Computed values

| Crystal | Space group | measured | Theory | Remark | Formation energy per atom [eV per atom] |
|---|---|---|---|---|---|
| ordered Si0.5Ge0.375Sn0.125 | R3m | - | vdW-DF3-opt1 | - | 0.08 |
| CsYSe2 | P-3m1 | - | LDA | - | -1.77 |
| GaZn2AgSr | Imm2 | - | PBEsol | - | -0.27 |
| La2TaNb3Ru6 | I4mm | - | PBEsol | - | -0.22 |
| MgCa4Te5 | Immm | - | PBEsol | - | -1.48 |
| copper selenophosphate (Cu3PSe4) | P-43m | - | PBEsol | - | -0.11 |
| chalcopyrite cadmium silicon diphosphide | - | formation enthalpy -108.8 kJ/mol | PBEsol | - | -0.21 |
| Sr2In2O5 | P4/mmm | - | MACE-MPA-0 (machine-learned potential) | - | -2.15 |
| Sc2N | P6_3mc | - | BEEF-vdW | - | -1.23 |
| RbBa2TaO5 | Immm | - | SevenNet-l3i5 (machine-learned potential) | - | -2.66 |
| Al2In2NSb3 | P3m1 | - | PBEsol | - | 0.14 |
| Nb2Co2GaBi | I-42d | - | PBEsol | - | -0.23 |
| Al2TaW5 | P-4m2 | - | HSE06 | - | -0.12 |
| Ta2PtPd | Amm2 | - | PBEsol | - | -0.40 |
| Al3Ru2Ca | P4/mmm | - | rev-vdW-DF2 | - | -0.46 |
| CsSbTe2 | R-3m | - | PBEsol+D3(BJ) | doubtful: it includes the strain energy of another functional's geometry | -0.48 |
| AlIrZrMg | F-43m | - | SG4 | - | -0.64 |
| ZrYP2 | R-3m | - | LDA | - | -1.62 |
| ZrHf5Mg3 | Cm | - | LDA | doubtful: it includes the strain energy of another functional's geometry | 0.06 |
| Sr2SeH2 | P-3m1 | - | HSE06 | - | -1.23 |
| Zn2SnBe2Te5 | Imm2 | - | MACE-MPA-0 (machine-learned potential) | - | -0.32 |
| Cs2SN2 | R-3m | - | AM05 | - | -0.76 |
| magnesium silicon nitride (MgSiN2) | P3m1 | - | PET-OMAD-S (machine-learned potential) | - | -0.96 |
| ordered Mg0.25Hg0.75S0.5Te0.5 | R3m | - | r²SCAN+SOC | doubtful: it includes the strain energy of another functional's geometry | -0.53 |